missing O atom near the interface of a Si4O5N2 film on Si(001), 0.3 Å into the amorphous Si4O5N2 from interface 1, total charge 0, reaction: Si-Si + HCl → Si-Cl + H-Si | r²SCAN + transition-state theory with a kT/h prefactor (remark: one path at one site in one model; not checked against measurements) | decadic logarithm of the forward rate constant in 1/s, corrected for zero-point energy, at 125 °C -6.5 | decadic logarithm of the forward rate constant in 1/s, corrected for zero-point energy, at 400 °C 1.7 | log10(k_rev/s⁻¹) with zero-point energy correction at 125 °C -5.5 | log10(k_rev/s⁻¹) with zero-point energy correction at 400 °C 2.3
near-interface V_O for SiO2 on the polar c-plane faces of 4H-SiC, 0.9 Å into the amorphous SiO2 from interface 1, the Si face, (0001), of 4H-SiC against SiO2, total charge 0, reaction: Si-Si + H2 → Si-H + H-Si | r²SCAN+rVV10 + transition-state theory with a kT/h prefactor (remark: one path at one site in one model; may include a change elsewhere in the stack; not checked against measurements) | decadic logarithm of the forward rate constant in 1/s, corrected for zero-point energy, at 125 °C -5.5 | decadic logarithm of the forward rate constant in 1/s, corrected for zero-point energy, at 400 °C 2.3 | log10(k_rev/s⁻¹) with zero-point energy correction at 125 °C -14.7 | log10(k_rev/s⁻¹) with zero-point energy correction at 400 °C -3.2
regular Si-N bond near the interface of nitrided SiO2 on Si(001), 1.5 Å into the amorphous SiO2 from interface 1, total charge 0, reaction: Si-N + H2O → Si-OH + H-N | HISS + transition-state theory with a kT/h prefactor (remark: one path at one site in one model; not checked against measurements) | decadic logarithm of the forward rate constant in 1/s, corrected for zero-point energy, at 125 °C -3.3 | decadic logarithm of the forward rate constant in 1/s, corrected for zero-point energy, at 400 °C 3.5 | log10(k_rev/s⁻¹) with zero-point energy correction at 125 °C -1.2 | log10(k_rev/s⁻¹) with zero-point energy correction at 400 °C 4.8
oxygen vacancy (V_O) close to the interface between amorphous HfO2 and amorphous In3GaZn2O8, 2.0 Å into the amorphous In3GaZn2O8 from interface 2, total charge +2, reaction: H in the O vacancy + H on a nearby anion → the vacancy + H2 | HISS + transition-state theory with a kT/h prefactor (remark: one path at one site in one model; not checked against measurements) | decadic logarithm of the forward rate constant in 1/s, corrected for zero-point energy, at 125 °C -3.2 | decadic logarithm of the forward rate constant in 1/s, corrected for zero-point energy, at 400 °C 3.6 | log10(k_rev/s⁻¹) with zero-point energy correction at 125 °C 9.2 | log10(k_rev/s⁻¹) with zero-point energy correction at 400 °C 10.9
N dangling bond (backed by three Ga) near the interface of Si3N4 on the polar faces of Al0.25Ga0.75N, 0.9 Å into the Al0.25Ga0.75N from interface 2, the N face, (000-1), of Al0.25Ga0.75N against Si3N4, total charge 0, reaction: N-H + H′2 → N-H′ + HH′ | HISS + transition-state theory with a kT/h prefactor (remark: one path at one site in one model; an end point may not be fully relaxed; more than one step, with one saddle converged; not checked against measurements) | decadic logarithm of the forward rate constant in 1/s, corrected for zero-point energy, at 125 °C 1.3 | decadic logarithm of the forward rate constant in 1/s, corrected for zero-point energy, at 400 °C 6.3
AsGaIn≡As• centre near the interface of Al2O3 on As-terminated In0.5Ga0.5As(001), 1.4 Å into the In0.5Ga0.5As from interface 2, the lower As-terminated (001) face of In0.5Ga0.5As against Al2O3, total charge 0, reaction: among the atoms of As• + HF, a step that breaks As-H and forms As-H | HSE06 + transition-state theory with a kT/h prefactor (remark: one path at one site in one model; a more direct path may be much lower; the dangling bond's spin starts on another atom; more than one step, with one saddle converged; not checked against measurements) | decadic logarithm of the forward rate constant in 1/s, corrected for zero-point energy, at 125 °C -12.9 | decadic logarithm of the forward rate constant in 1/s, corrected for zero-point energy, at 400 °C -2.1
oxygen vacancy (V_O) close to the interface between amorphous Al2O3 and amorphous InGaZn4O7, 0.2 Å into the amorphous Al2O3 from interface 1, total charge 0, reaction: the O vacancy + H2 → 2 H on its cations | r²SCAN + transition-state theory with a kT/h prefactor (remark: one path at one site in one model; not checked against measurements) | decadic logarithm of the forward rate constant in 1/s, corrected for zero-point energy, at 125 °C 6.2 | decadic logarithm of the forward rate constant in 1/s, corrected for zero-point energy, at 400 °C 9.1 | log10(k_rev/s⁻¹) with zero-point energy correction at 125 °C -4.6 | log10(k_rev/s⁻¹) with zero-point energy correction at 400 °C 2.8
interfacial Ge dangling bond (Si₂Ge back-bonds) at SiO2 on unstrained Si0.25Ge0.75(001), 1.4 Å into the Si0.25Ge0.75 from interface 1, total charge 0, reaction: Ge• + H2 → Ge-H + H | r²SCAN+rVV10 + transition-state theory with a kT/h prefactor (remark: one path at one site in one model; the released atom ends up bonded, not free; the same calculation in HSE06 missed its lab check) | decadic logarithm of the forward rate constant in 1/s, corrected for zero-point energy, at 125 °C -2.2 | decadic logarithm of the forward rate constant in 1/s, corrected for zero-point energy, at 400 °C 4.2 | log10(k_rev/s⁻¹) with zero-point energy correction at 125 °C 1.2 | log10(k_rev/s⁻¹) with zero-point energy correction at 400 °C 6.2
O vacancy near the amorphous SiO2/amorphous InGaZnO4 interface (model 2), 0.5 Å into the amorphous InGaZnO4 from interface 2, total charge 0, reaction: among the atoms of the O vacancy + H2, a step that breaks In-Si, Zn-O and H-H and forms In-O, In-O, In-O, In-H, Zn-O, Zn-O and Si-H | HSE06 + transition-state theory with a kT/h prefactor (remark: one path at one site in one model; a more direct path may be much lower; not checked against measurements) | decadic logarithm of the forward rate constant in 1/s, corrected for zero-point energy, at 125 °C -2.0 | decadic logarithm of the forward rate constant in 1/s, corrected for zero-point energy, at 400 °C 4.3 | log10(k_rev/s⁻¹) with zero-point energy correction at 125 °C -13.5 | log10(k_rev/s⁻¹) with zero-point energy correction at 400 °C -2.5
SiO2 on Si0.75Ge0.25(001) strained to Si, Si dangling bond (backed by two Si and one Ge, a model of the Pb1 centre) near the interface, 1.0 Å into the Si0.75Ge0.25 from interface 1, total charge 0, reaction: Si• + H2O → Si-OH + H | r²SCAN + transition-state theory with a kT/h prefactor (remark: one path at one site in one model; the released atom ends up bonded, not free; an end point may not be fully relaxed; not checked against measurements) | decadic logarithm of the forward rate constant in 1/s, corrected for zero-point energy, at 125 °C -9.2 | decadic logarithm of the forward rate constant in 1/s, corrected for zero-point energy, at 400 °C 0.1 | log10(k_rev/s⁻¹) with zero-point energy correction at 125 °C -9.7 | log10(k_rev/s⁻¹) with zero-point energy correction at 400 °C -0.2
Si2N2O on a Si(001) substrate, Si dangling bond (backed by three Si, a centre of the Pb family) near the interface, 0.8 Å into the Si from interface 1, total charge +1, reaction: Si-H + H on an anion → bare Si + H2 | HISS + transition-state theory with a kT/h prefactor (remark: one path at one site in one model; the H2 is bound to the site; the same calculation in HSE06 missed its lab check) | decadic logarithm of the forward rate constant in 1/s, corrected for zero-point energy, at 125 °C 6.2 | decadic logarithm of the forward rate constant in 1/s, corrected for zero-point energy, at 400 °C 9.2 | log10(k_rev/s⁻¹) with zero-point energy correction at 125 °C 7.5 | log10(k_rev/s⁻¹) with zero-point energy correction at 400 °C 9.9
N dangling bond (backed by three Ga) near the interface of Si3N4 on the polar faces of GaN, 0.9 Å into the GaN from interface 2, the N face, (000-1), of GaN against Si3N4, total charge 0, reaction: N-H + H′2 → N-H′ + HH′ | HISS + transition-state theory with a kT/h prefactor (remark: one path at one site in one model; more than one step, with one saddle converged; not checked against measurements) | decadic logarithm of the forward rate constant in 1/s, corrected for zero-point energy, at 125 °C -15.3 | decadic logarithm of the forward rate constant in 1/s, corrected for zero-point energy, at 400 °C -3.5 | log10(k_rev/s⁻¹) with zero-point energy correction at 125 °C -6.4 | log10(k_rev/s⁻¹) with zero-point energy correction at 400 °C 1.7
a regular In-O bond near the interface of amorphous Al2O3 on amorphous InGaZnO4, 2.0 Å into the amorphous InGaZnO4 from interface 1, total charge 0, reaction: In-O + H2O → In-OH + H-O | r²SCAN+rVV10 + transition-state theory with a kT/h prefactor (remark: one path at one site in one model; the bonds that change differ from those named; not checked against measurements) | decadic logarithm of the forward rate constant in 1/s, corrected for zero-point energy, at 125 °C 9.7 | decadic logarithm of the forward rate constant in 1/s, corrected for zero-point energy, at 400 °C 11.2 | log10(k_rev/s⁻¹) with zero-point energy correction at 125 °C 7.8 | log10(k_rev/s⁻¹) with zero-point energy correction at 400 °C 10.1
oxygen vacancy (V_O) close to the interface between amorphous HfO2 and amorphous InGaZn4O7, 0.2 Å into the amorphous HfO2 from interface 1, total charge 0, reaction: the O vacancy + H2 → 2 H on its cations | r²SCAN+rVV10 + transition-state theory with a kT/h prefactor (remark: one path at one site in one model; more than one step, with one saddle converged; not checked against measurements) | decadic logarithm of the forward rate constant in 1/s, corrected for zero-point energy, at 125 °C 7.9 | decadic logarithm of the forward rate constant in 1/s, corrected for zero-point energy, at 400 °C 10.2 | log10(k_rev/s⁻¹) with zero-point energy correction at 125 °C -11.7 | log10(k_rev/s⁻¹) with zero-point energy correction at 400 °C -1.4
oxygen vacancy (V_O) close to the interface between amorphous HfO2 and amorphous InGaZnO4, 6.7 Å into the amorphous InGaZnO4 from interface 2, total charge +2, reaction: H in the O vacancy + H on a nearby anion → the vacancy + H2 | HSE06 + transition-state theory with a kT/h prefactor (remark: one path at one site in one model; the reactants have a lower arrangement; not checked against measurements) | decadic logarithm of the forward rate constant in 1/s, corrected for zero-point energy, at 125 °C -1.7 | decadic logarithm of the forward rate constant in 1/s, corrected for zero-point energy, at 400 °C 4.5
O vacancy near the HfO2/SiO2/Si0.75Ge0.25(001) interface (Si0.75Ge0.25 strained to Si), 0.3 Å into the Si0.75Ge0.25 from interface 1, the upper (001) face of Si0.75Ge0.25 against SiO2, total charge 0, reaction: Si-Si + NH3 → Si-NH2 + H-Si | RPBE + transition-state theory with a kT/h prefactor (remark: one path at one site in one model; not checked against measurements) | decadic logarithm of the forward rate constant in 1/s, corrected for zero-point energy, at 125 °C -32.3 | decadic logarithm of the forward rate constant in 1/s, corrected for zero-point energy, at 400 °C -13.6 | log10(k_rev/s⁻¹) with zero-point energy correction at 125 °C -1.9 | log10(k_rev/s⁻¹) with zero-point energy correction at 400 °C 4.4
Si dangling bond (two Si and one O back bonds) near the interface of HfO2 on Si(001) with a SiO2 interlayer, 0.5 Å into the Si from interface 4, the lower (001) face of Si against SiO2, total charge 0, reaction: Si-H + H2S → Si-SH + H2 | r²SCAN + transition-state theory with a kT/h prefactor (remark: one path at one site in one model; not checked against measurements) | decadic logarithm of the forward rate constant in 1/s, corrected for zero-point energy, at 125 °C -5.5 | decadic logarithm of the forward rate constant in 1/s, corrected for zero-point energy, at 400 °C 2.2
near-interface Si dangling bond with three Si back-bonds at Al2O3/Si(001), 0.5 Å into the Si from interface 2, the lower (001) face of Si against Al2O3, total charge +1, reaction: Si-H + H on an anion → bare Si + H2 | r²SCAN + transition-state theory with a kT/h prefactor (remark: one path at one site in one model; the same calculation in HSE06 missed its lab check) | decadic logarithm of the forward rate constant in 1/s, corrected for zero-point energy, at 125 °C -8.5 | decadic logarithm of the forward rate constant in 1/s, corrected for zero-point energy, at 400 °C 0.5 | log10(k_rev/s⁻¹) with zero-point energy correction at 125 °C 9.9 | log10(k_rev/s⁻¹) with zero-point energy correction at 400 °C 11.3
oxygen vacancy (V_O) close to the interface between amorphous HfO2 and amorphous InGa3Zn2O8, 1.0 Å into the amorphous HfO2 from interface 1, total charge +1, reaction: H in the O vacancy → the vacancy + H on a nearby anion | r²SCAN + transition-state theory with a kT/h prefactor (remark: one path at one site in one model; not checked against measurements) | decadic logarithm of the forward rate constant in 1/s, corrected for zero-point energy, at 125 °C -18.0 | decadic logarithm of the forward rate constant in 1/s, corrected for zero-point energy, at 400 °C -5.1
oxygen vacancy (V_O) close to the interface between amorphous Al2O3 and amorphous InGa3Zn2O8, 0.3 Å into the amorphous InGa3Zn2O8 from interface 1, total charge +2, reaction: H in the O vacancy + H on a nearby anion → the vacancy + H2 | r²SCAN + transition-state theory with a kT/h prefactor (remark: one path at one site in one model; not checked against measurements) | decadic logarithm of the forward rate constant in 1/s, corrected for zero-point energy, at 125 °C -9.3 | decadic logarithm of the forward rate constant in 1/s, corrected for zero-point energy, at 400 °C 0.0 | log10(k_rev/s⁻¹) with zero-point energy correction at 125 °C 5.5 | log10(k_rev/s⁻¹) with zero-point energy correction at 400 °C 8.8